Ba₄P₂FCl (C2/m)
functional: GGA-PBEsol
shortest Ba–X distance (X in the first shell): 3.117 Å
longest Ba bond length in the first coordination shell: 3.265 Å

BaNaP₆ (Cm)
functional: r²SCAN
shortest Ba–X distance (X in the first shell): 3.174 Å
longest Ba bond length in the first coordination shell: 4.157 Å

Ruddlesden-Popper Ba₂PbO₄ (I4/mmm), sheared by +3.6% between the [001] and [110] axes
functional: GGA-PBE
remark: doubtful
shortest Ba–X distance (X in the first shell): 2.546 Å
longest Ba bond length in the first coordination shell: 2.546 Å

BaSrIrO₄ (I4mm), (001)-plane biaxial strain: +2.4%
functional: GGA-PBEsol
remark: doubtful
shortest Ba–X distance (X in the first shell): 2.481 Å
longest Ba bond length in the first coordination shell: 2.855 Å

ordered BaZr₀.₅Ti₀.₅O₃ (Amm2)
functional: GGA-PBE
remark: doubtful
shortest Ba–X distance (X in the first shell): 2.827 Å

Ba₂HfS₄ (I4/mmm)
functional: GGA-PBE
remark: doubtful
shortest Ba–X distance (X in the first shell): 3.083 Å

Ba2BiTaO6 (I4/m)
functional: DFT-LDA
remark: doubtful
shortest Ba–X distance (X in the first shell): 2.703 Å